Computed values

Task: estimate the DFT (r2SCAN) result for W<sub>6</sub>Nb<sub>5</sub>MoPt<sub>4</sub> (I-42m, #121) (remark: doubtful: it includes the strain energy of another functional's geometry).
Answer: mixing enthalpy with respect to P-4m2 W<sub>3</sub>Mo<sub>3</sub>Pt<sub>2</sub> and P-4m2 W<sub>3</sub>Nb<sub>3</sub>Pt<sub>2</sub> 2.370 meV atom⁻¹